DFT results

With HSE06@PBE, we obtain for a 2D form of ordered InSe0.5S0.5 (biaxial strain ε_∥ = -1.2%) a calculated band gap E_g of 2.75 eV.